When Al3 Au1 Pd5 Zr3 [Imm2] is calculated with HSE03 (remark: doubtful: the cell and its end members may not have kept one structure), the energy of mixing from ZrAu2Al and ZrPd2Al in the Fm-3m structure is -1.991 meV/atom.